Calculated properties

## Mg2VI6 in P-31m, trigonal
DSH results
calculated E_gap: 5.43 eV